First-principles data

DD-RSH-CAM gives the point defect C_Mg in rutile MgF2 a nearest-neighbour C–F distance, charge state -1 of 1.19 Å, a C displacement from the ideal lattice site, charge state -1 of 1.62 Å, a nearest-neighbour C–F distance, charge state -2 of 1.28 Å, a C displacement from the ideal lattice site, charge state -2 of 1.79 Å, a nearest-neighbour C–F distance, charge state -3 of 1.49 Å and a C displacement from the ideal lattice site, charge state -3 of 2.11 Å.